DFT results

formula, case, method, remark, result
freestanding (100)-oriented monoclinic HfO2 (P21/c) thin film with a thickness of 2 cation layers, uncovered surfaces, PBEsol on r2SCAN+rVV10 geometries, not checked against measurements, surface energy (mean of both faces) 1.68 J/m²; energy relative to the bulk monoclinic (P21/c) phase 1426.4 meV per cation; magnitude of the difference between its faces' vacuum levels 0.00 eV
"freestanding ZrO2 membrane with (001) faces and 6 cation layers, derived from the tetragonal P42/nmc polymorph", "Miller indices referred to a 3.6 × 3.6 × 5.2 Å cell, under -1.5% biaxial strain, clean surfaces", LDA on r2SCAN+rVV10 geometries, not checked against measurements, "surface energy (mean of both faces, relative to the equally strained crystal) 1.66 J/m²; energy relative to the bulk monoclinic (P21/c) phase without strain 481.4 meV per cation; energy of the equally strained crystal that it was cut from relative to the bulk monoclinic (P21/c) phase without strain 47.6 meV per cation; magnitude of the difference between its faces' vacuum levels 0.00 eV"
free-standing (010) slab of antipolar orthorhombic (Pbca) Hf0.5Zr0.5O2 with 6 cation layers, "Miller indices referred to a 10.0 × 5.2 × 5.1 Å cell, alternating Hf and Zr planes, under +3% biaxial strain, clean surfaces", PBEsol on r2SCAN+rVV10 geometries, not checked against measurements; it may have no barrier to the lower form; only metastable, "surface energy (mean of both faces, relative to the equally strained crystal) 1.39 J/m²; energy relative to the bulk monoclinic (P21/c) phase without strain 509.5 meV per cation; magnitude of the difference between its faces' vacuum levels 0.38 eV"